{"compound": "amorphous In-Ga-Zn-O (In:Ga:Zn = 3:2:1)", "system": "In atom (bonded to 5 O; 3.74 Å from the defect) at interstitial H (charge -1; as H on metal; nearest metals Zn at 1.6 Å, In at 1.9 Å, In at 2.8 Å, Ga at 3.1 Å and In at 3.4 Å)", "method": "r²SCAN", "remark": "not checked against measurements; a learned potential made the glass; usually not the lowest form at this charge; includes a lasting rearrangement of the glass; without the cell's charged background, about 0.2 eV higher per unit of positive charge; with the core hole its sign may differ", "initial-state In 1s binding-energy shift (relative to its element's mean in the defect-free film) [eV]": -0.01, "initial-state In 1s binding-energy shift (relative to the same atom without the defect) [eV]": 0.04}
{"compound": "wurtzite zinc oxide", "space_group": "P6_3mc", "system": "S replacing O, net spin 0 μB at charge +2 and 1 μB at charge +1", "method": "HSE06", "remark": "one charge is never the lowest (negative U); one vibration describes it poorly; from an extrapolated curve; such values missed their lab check", "Huang Rhys factor (charge +2, from the geometry of charge +1)": 46, "Huang Rhys factor (charge +1, from the geometry of charge +2)": 86}
{"compound": "monoclinic gallium oxide", "system": "complex of Be replacing Ga and Fe replacing Ga, charge -1, spin 5/2, on the Ga site with 4 O at a mean 1.84 Å and the Ga site with 6 O at a mean 2.00 Å, about C1 symmetry, nucleus: Be with 4 O at 1.65 to 1.81 Å, part of the defect, 3.17 Å from the atom with the most spin", "method": "PBEsol on HSE06 geometries", "isotropic ⁹Be hyperfine coupling a [MHz]": -0.38, "axial ⁹Be hyperfine coupling b (A∥ = a + 2b) [MHz]": -0.37, "quadrupole coupling eQVzz/h of ⁹Be [MHz]": 0.34, "net spin on the atom (in its Voronoi cell) [electrons]": 0.010}
{"compound": "BN (boron nitride)", "space_group": "F-43m", "system": "Ni replacing B, charge -1, spin 1, about Cs symmetry, nucleus: B with 4 N at 1.49 to 1.59 Å, 2.56 Å from the atom with the most spin", "method": "DD-PBE0 on HSE06 geometries", "isotropic ¹¹B hyperfine coupling a [MHz]": 3.90, "axial ¹¹B hyperfine coupling b (A∥ = a + 2b) [MHz]": 1.30, "quadrupole coupling eQVzz/h of ¹¹B [MHz]": -0.63, "net spin on the atom (in its Voronoi cell) [electrons]": 0.006}
{"compound": "amorphous In-Ga-Zn-O (In:Ga:Zn = 4:1:1)", "system": "O atom (bonded to 2 In and 1 Ga; 4.00 Å from the defect) at an O vacancy holding one H (charge -1; as H on metal; the missing O was bonded to 4 In; nearest metals In at 1.9 Å, In at 1.9 Å, In at 2.2 Å, In at 2.7 Å and In at 3.9 Å)", "method": "HSE06 on r2SCAN geometries", "remark": "such values missed their lab check; a learned potential made the glass; it may ionize in a larger cell; metals trap two of the electrons, and in HSE06 such forms are almost never as stable as charge +1", "quadrupole coupling C_Q of ¹⁷O [MHz]": 3.32}
{"compound": "4H-silicon carbide", "space_group": "P6_3mc", "system": "complex of Sc replacing Si and O at an interstitial site, 4H polytype, charge 0, spin 1/2, on the quasi-cubic site of Si, about Cs symmetry, nucleus: Si with 1 O at 1.66 Å and 3 C at 1.84 to 1.86 Å, 2.66 Å from the atom with the most spin", "method": "r2SCAN on HSE06 geometries", "remark": "the isotropic part lacks core polarization", "isotropic ²⁹Si hyperfine coupling a [MHz]": -37.7, "axial ²⁹Si hyperfine coupling b (A∥ = a + 2b) [MHz]": -4.46}
{"compound": "pristine GaN (10-10) facet", "system": "surface N atom (bonded to 3 Ga, and to N of the adsorbate; 0.1 Å below the adsorbate-free surface's top heavy atom) beside intact adsorbed N2O, coverage 1.01 per nm²", "method": "HSE06 ΔSCF on r2SCAN+rVV10 geometries", "remark": "its lab check passed, but had no case like this", "core-level N 1s binding energy (from the vacuum level of the adsorbate-free surface, calibrated to one measured line) [eV]": 402.97, "core-level N 1s binding-energy shift (relative to the substrate's own line) [eV]": 1.18}
{"compound": "C2H6 adsorbed on a bare In0.5Ga0.5As(110) slab", "system": "coverage 0.69 per nm², intact", "method": "rev-vdW-DF2//r2SCAN+rVV10", "remark": "the same calculation in r2SCAN+rVV10 missed its lab check; the alloy is an ordered stand-in", "adsorption energy (negative if bound) [eV]": -0.23}